Computed values

compound	symmetry	method	remark	highest zone-center phonon [cm-1]
WMo2STe3Se2	Cm, monoclinic	r2SCAN+rVV10	without LO-TO splitting	376